DFT results

tetragonal diplatinum silicide, neutral V<sub>Si</sub> defect, Si-rich by r2SCAN -> E<sub>f</sub> 2.26 eV
FeNbO4 (C2/m), neutral O vacancy, site 4i at 0.26 0 0.65, O-rich by r2SCAN+U -> E<sub>f</sub> 3.98 eV
CaNi2Ge2 (I4/mmm), neutral Ca vacancy, Ca-rich by r2SCAN -> E<sub>f</sub> 3.53 eV
MnPd12Ag3 (P4/mmm), neutral Ag vacancy, site 2g at 0 0 0.25, Ag-rich by r2SCAN -> E<sub>f</sub> 1.48 eV
B11 TiAg (#129), neutral V<sub>Ag</sub> defect, Ag-rich by r2SCAN -> E<sub>f</sub> 1.18 eV
garnet-type Ca<sub>3</sub>Zn<sub>3</sub>Te<sub>2</sub>O<sub>12</sub>, neutral V<sub>Te</sub> defect, Te-rich by r2SCAN -> E<sub>f</sub> 12.16 eV
WCoP (Pnma), neutral W vacancy, W-rich by r2SCAN -> E<sub>f</sub> -0.05 eV
orthorhombic Ba<sub>3</sub>Nb<sub>16</sub>O<sub>23</sub> (#65), neutral V<sub>Ba</sub> defect, under Ba-rich growth conditions, 2a site at x = 0, y = 0, z = 0 by r2SCAN -> E<sub>f</sub> 4.36 eV
La3AgSnS7 (P6_3), neutral sulfur vacancy, Wyckoff position 2b at (1/3, 2/3, 0.25), in the S-rich limit by r2SCAN -> E<sub>f</sub> 1.58 eV
Magnéli phase tetravanadium heptoxide, neutral Vac<sub>O</sub> defect, Wyckoff position 2i (0.4, 0.53, 0.85), O-rich limit by r2SCAN+U -> E<sub>f</sub> 4.48 eV
tetragonal lead titanate, neutral V<sub>O</sub> defect, Wyckoff 2c, x = 0.5, y = 0, z = 0.35, oxygen-rich by r2SCAN -> E<sub>f</sub> 5.28 eV
monoclinic Ba<sub>3</sub>B<sub>6</sub>O<sub>11</sub>F<sub>2</sub> (#4), neutral V<sub>Ba</sub> defect, under Ba-rich growth conditions, 2a site at x = 0.44, y = 0.15, z = 0.96 by r2SCAN -> E<sub>f</sub> 10.92 eV